Simulation summary

tetragonal CaMgGa₂Al intermetallic in I4̄m2, (100) facet, slab thickness = 4.2 Å by HSE → D(E) averaged from about 0.2 eV below to about 0.2 eV above E_F 0.362 states/eV per atom
Li4Mg2SiGe in Cmm2, neutral Mg vacancy (site 3 of 3), 32-atom cell, from the pure elements by r2SCAN+D3(BJ)-ATM (remark: doubtful) → E_f 0.52 eV
LaScTiIr2 in I-4m2, (100) surface, 4.3 Å film by r2SCAN+D3(BJ)-ATM → surface energy per unit area 1.52 J m⁻²
orthorhombic indium gallium nitride In₃Ga₂N₅ in Imm2, neutral vacancy on the indium sublattice (site 1 of 2), 30-atom supercell by r²SCAN → theoretical largest spacing between adjacent energy levels near the Fermi level 0.373 eV, theoretical energy gap between occupied and unoccupied states 0.373 eV
Mg4In3Cd in P4/mmm by GGA-PBEsol → D(E) averaged from about 0.4 eV below to about 0.4 eV above E_F 0.386 states/eV per atom
monoclinic Pb₂Sn₂STe₃ in C2/m by r²SCAN → mean atomic volume 31.5 Å³ per atom
monoclinic zirconium titanium nitride Zr₃TiN₄ in C2/m by MS1 → D(E) averaged from about 0.4 eV below to about 0.4 eV above E_F 0.370 states/eV per atom
cubic niobium ruthenium boride Nb₂Ru₆B(111) surface in Fm3̄m, slab thickness = 18.2 Å by WC (remark: doubtful: it includes the strain energy of another functional's geometry) → surface energy per unit area 3.07 J m⁻²
cubic TaNbW₂ intermetallic in Fm3̄m by PET-OMAD-S (machine-learned potential) → mean atomic volume 16.5 Å³ per atom
monoclinic Ti₄Nb₂CN₅ in C2/m, chlorine on the nitrogen site (site 3 of 3), 1 of 15 replaced by GGA-PBEsol → D(E) averaged from about 0.4 eV below to about 0.4 eV above E_F 0.411 states/eV per atom
orthorhombic barium magnesium germanide Ba₃MgGe₂(010) surface in Ibam, slab thickness = 7.7 Å by HSE → surface energy per unit area 0.40 J m⁻²
tetragonal Pd₄Au₅ intermetallic in I4/mmm, (110) facet, slab thickness = 12.0 Å by MS0 → theoretical energy gap 0.00 eV
Ca2MgPt4Al3 in P-4m2 by r²SCAN → D(E) averaged from about 0.4 eV below to about 0.4 eV above E_F 0.400 states/eV per atom
monoclinic SrSeO₃(001) surface in P2₁/m, slab thickness = 18.7 Å by MACE-MPA-0 (machine-learned potential) → surface energy per unit area 0.26 J m⁻²
monoclinic tin telluride Sn₂Te₅(100) surface in C2/m, slab thickness = 17.5 Å by HSE → IP 4.95 eV
trigonal TlCdAsBr₆ in P312 by HSE → theoretical energy gap 3.29 eV
orthorhombic strontium silver aluminum silicide SrAgAl₂Si(010) surface in Imm2, slab thickness = 8.8 Å by HSE (remark: doubtful: it includes the strain energy of another functional's geometry) → surface energy per unit area 0.91 J m⁻²
Co2HfSi2 in I4/mmm, As substituting for Co, 1 in 10 by GGA-PBEsol → substitutional energy 3.23 eV
rhombohedral K₂NaSbCl₆ in R3, radium on the potassium site (site 2 of 2), 1 of 8 replaced by GGA-PBEsol → net magnetic moment of the simulation cell (spin only) 1 μB, highest spin moment of any atom 0.122 μB
monoclinic Zr₂Te₅S in Pm by r2SCAN+D3(BJ) → D(E) averaged from about 0.4 eV below to about 0.4 eV above E_F 0.184 states/eV per atom, mixing energy relative to ZrS₃ and ZrTe₃ in the P21/m structure 28.30 meV per atom
tetragonal MnPt₄Ni₅ intermetallic in P4/m, (101) facet, slab thickness = 9.2 Å by HSE (remark: doubtful: the result may have an error that comes from the set-up or the analysis) → highest spin moment of any atom 4.217 μB
scheelite-type YVO₄(101) surface in I4₁/a, slab thickness = 13.7 Å by HSE → avg. NN distance r_NN 1.793 Å, geometric slab thickness excluding atomic radii 12.85 Å, minimum distance between any two atoms 1.654 Å
trigonal strontium zirconium iron oxide Sr₃ZrFe₂O₉ in P3̄m1, neutral vacancy on the strontium sublattice (site 1 of 2), 45-site supercell, all Δμ = 0 relative to the elemental phases by r2SCAN+rVV10 (remark: doubtful: it includes the strain energy of another functional's geometry) → E_f 8.82 eV
normal spinel Mg₂SnO₄ by RPA@r2SCAN → ΔE_f -2.56 eV/atom